| Compound | Symmetry | System | Functional | Remark | Result |
|---|---|---|---|---|---|
| Ho₂C₂Te | No. 15 | - | Boltzmann equation in r2SCAN | without scattering by electrons; metallic, and in good metals electrons carry most of the heat; the lattice part leaves out scattering by electrons, so may be too high | κ_ph anisotropy ratio (max/min, 300 K, r2SCAN-BTE) 1.49; minimum over directions of the lattice thermal conductivity κ_l at 300 K from r2SCAN Boltzmann transport 1.85 W/(m·K); directionally averaged lattice thermal conductivity κ_L at 300 K from the r2SCAN phonon BTE 2.23 W/(m·K); r2SCAN orientationally averaged lattice thermal conductivity κ_lat for 20 nm grains at 300 K 1.32 W/(m·K) |
| HfNb₃C₄ | No. 221 | - | r2SCAN | - | shear elastic modulus 213 GPa; Young's modulus 514 GPa |
| face-centered cubic Rh | - | - | r2SCAN | - | formation enthalpy 0.00 eV atom⁻¹ |
| ZnAl₄As₄Se | No. 160 | - | r2SCAN | - | ρ_calc 4.01 g/cm³; E_compound − E_competing phases 4 meV/atom; cohesive energy per atom 3.65 eV atom⁻¹ |
| petzite (Ag₃AuTe₂) | - | (110)-oriented surface | r2SCAN | - | IP 4.81 eV |
| SrSb₃ | No. 12 | - | r2SCAN | - | cell volume per atom 33.0 A^3/atom |
| pyrochlore La₂Hf₂O₇ | - | - | G0W0@r2SCAN, with spin-orbit coupling where it matters, averaged at 300 K, over all directions | - | avg. m_h* at the G0W0 level 2.00 m₀ |
| Fe4Ni3 | I4/mmm | - | r2SCAN | - | formation enthalpy -0.08 eV atom⁻¹ |
| Y₃HfN₄ | No. 65 | - | the Boltzmann equation for a metal (r2SCAN, scaled by Ziman's formula, with PBEsol's spin-orbit correction) | - | phonon contribution to the resistivity at 77 K from Ziman's formula with the r2SCAN functional and any spin-orbit coupling (SOC) correction 1.05 μΩ-cm |
| Mo₁₂NiSi₃ | No. 202 | - | r2SCAN | - | width of the spectral range with hyperbolic behavior 0.00 eV; C*_ab 3; lightness in CIE L*a*b* colour space 82.5; redness (a*) -1; CIELAB b* 3; minimum plasma energy over polarizations 3.18 eV |
| stannite-type Cu₂FeGeS₄ | - | - | Boltzmann equation in r2SCAN | without scattering by spins | κ_ph anisotropy ratio (max/min, 300 K, r2SCAN-BTE) 1.04; minimum over directions of the lattice thermal conductivity κ_l at 300 K from r2SCAN Boltzmann transport 9.06 W/(m·K); lattice thermal conductivity (κ_xx + κ_yy + κ_zz)/3 at 300 K in r2SCAN 9.29 W/(m·K) |
| HfIn₄C₄ | No. 164 | - | r2SCAN | - | ρ_calc 8.02 g/cm³; E_compound − E_competing phases 798 meV/atom; cohesive energy per atom 4.60 eV atom⁻¹; DOS at E_F 0.10 per eV per atom |